{"formula": "CoNiCu", "sg": "P4mm", "xc": "BEEF-vdW", "magnetization M [μB per atom]": 0.73}
{"formula": "tetragonal perovskite monostrontium ruthenate", "sg": "I4/mcm, no. 140", "case": "-1% biaxial strain in the (110) plane", "expt.": "unstrained SrRuO3 (GdFeO3-type orthorhombic perovskite, Pnma): saturation moment per atom = 0.32 μB (approximate)", "xc": "PBEsol", "magnetization M [μB per atom]": 0.30}
{"formula": "Ba2LaRuO6", "sg": "R-3", "case": "-1% uniaxial strain along [0001]", "xc": "TASK", "remark": "not the ground state", "magnetization M [μB per atom]": 0.30}
{"formula": "V2O2IBr3", "sg": "P1", "xc": "HISS", "magnetization M [μB per atom]": 0.25}
{"formula": "VMoSSe3", "sg": "P3m1, no. 156", "case": "on the lattice of NbMoSSe3", "xc": "LDA", "magnetization M [μB per atom]": 0.14}
{"formula": "TiBiS2", "sg": "P-6m2", "xc": "WC", "magnetization M [μB per atom]": 0.05}
{"formula": "NiS2", "sg": "Pa-3", "case": "on the lattice of AgS2", "xc": "HSE06", "magnetization M [μB per atom]": 0.67}
{"formula": "Cr3WSb8", "sg": "P422, no. 89", "case": "-1.2% biaxial strain in the (110) plane", "xc": "HSE06", "magnetization M [μB per atom]": 0.88}
{"formula": "MnRuNiAl", "sg": "F-43m, no. 216", "case": "+2.25% uniaxial strain along [001]", "xc": "PBEsol", "magnetization M [μB per atom]": 0.99}
{"formula": "AuCrSe2", "sg": "R3m", "xc": "r2SCAN+rVV10", "magnetization M [μB per atom]": 0.75}
{"formula": "CoAg4Sn", "sg": "C2/m", "xc": "WC", "magnetization M [μB per atom]": 0.27}
{"formula": "Co8Si3Ge", "sg": "Pm-3m, no. 221", "xc": "PBEsol", "remark": "doubtful", "magnetization M [μB per atom]": 0.13}
{"formula": "HgMnSeTe", "sg": "P3m1, no. 156", "xc": "r²SCAN", "remark": "not the ground state", "magnetization M [μB per atom]": 1.25}
{"formula": "FeNi2HgN", "sg": "P4/mmm, no. 123", "xc": "LAK", "magnetization M [μB per atom]": 0.58}
{"formula": "trimanganese silicide", "sg": "Fm-3m, no. 225", "case": "-2.4% uniaxial strain along [001]", "xc": "vdW-DF-cx", "magnetization M [μB per atom]": 0.33}
{"formula": "MnCr2Se4", "sg": "P-1, no. 2", "case": "-3% biaxial strain in the (001) plane", "xc": "SCAN+rVV10", "magnetization M [μB per atom]": 0.00}